Computed values

DFT-PBEsol gives Sc<sub>2</sub>Al<sub>2</sub>B<sub>3</sub>N<sub>7</sub> (Imm2) (fixed Ga<sub>2</sub>Al<sub>2</sub>B<sub>3</sub>N<sub>7</sub> cell) (remark: doubtful) an orientationally averaged effective hole mass (harmonic average) of 1.442 m₀.

PBEsol+D3 gives Li<sub>2</sub>TeCl<sub>6</sub> (P-31c) an orientationally averaged effective hole mass (harmonic average) of 3.826 m₀.

vdW-DF gives tin rhenium fluoride (SnReF<sub>6</sub>) (R-3) (fixed PbReF<sub>6</sub> cell) an orientationally averaged effective hole mass (harmonic average) of 2.837 m₀ and a maximum spin magnetic moment on a single atom of 2.223 Bohr magnetons.

DFT (r2SCAN) gives BaLa2Nb2O9 (I4/mmm) (+1% uniaxial strain along [100]) (remark: doubtful) an orientationally averaged effective hole mass (harmonic average) of 1.829 m₀.

DFT-PBEsol predicts that Cd<sub>3</sub>Mg<sub>3</sub>S<sub>2</sub>Te<sub>4</sub> (Pm) has an orientationally averaged effective hole mass (harmonic average) of 0.298 m₀.

DFT (r2SCAN) predicts that lanthanum copper cadmium arsenide (LaCuCdAs<sub>2</sub>) (P3m1) has an orientationally averaged effective hole mass (harmonic average) of 0.233 m₀, a Hill shear modulus of 23.24 GPa, a VRH-averaged elastic modulus E of 61.89 GPa, an elastic stiffness constant C<sub>11</sub> of 138.7 GPa and an elastic stiffness constant C<sub>12</sub> of 38.15 GPa.

DFT (LDA) predicts that CaH<sub>2</sub>Te<sub>2</sub> (P-3m1) has an orientationally averaged effective hole mass (harmonic average) of 0.458 m₀, a Hill shear modulus of 4.86 GPa, a VRH-averaged elastic modulus E of 13.34 GPa, an elastic stiffness constant C<sub>11</sub> of 28.00 GPa and an elastic stiffness constant C<sub>12</sub> of 21.31 GPa.

DFT-PBEsol gives yttrium tungsten sulfide (Y<sub>6</sub>WS<sub>12</sub>) (R-3) (-1.6% biaxial strain parallel to (0001)) an orientationally averaged effective hole mass (harmonic average) of 0.584 m₀, a strain energy per atom of 5.252 meV per atom and a mean in-plane normal stress in the tension-positive convention of -2.247 GPa.

DFT (r2SCAN) predicts that magnesium niobium oxide (Mg<sub>2</sub>Nb<sub>2</sub>O<sub>7</sub>) (C2/m) has an orientationally averaged effective hole mass (harmonic average) of 1.514 m₀ and a median optical excitation energy of 8.456 eV.

AM05 gives rubidium chloride (RbCl<sub>2</sub>) (I4/mmm) (-1.5% biaxial strain parallel to (110)) an orientationally averaged effective hole mass (harmonic average) of 1.246 m₀, a strain energy per atom of 1.225 meV per atom and a mean in-plane normal stress in the tension-positive convention of -0.390 GPa.

DFT (r2SCAN) predicts that CuZnHgBSe<sub>4</sub> (I-4) (-0.5% strain applied along the [100] axis) has an orientationally averaged effective hole mass (harmonic average) of 0.386 m₀, a strain energy per atom of 0.105 meV per atom and an applied uniaxial stress (σ > 0 for tension) of -0.290 GPa.

WC gives sodium lithium zinc sulfide (NaLiZnS<sub>2</sub>) (P3m1) (+1.5% (0001) biaxial strain, out-of-plane dimension fixed) an orientationally averaged effective hole mass (harmonic average) of 0.679 m₀.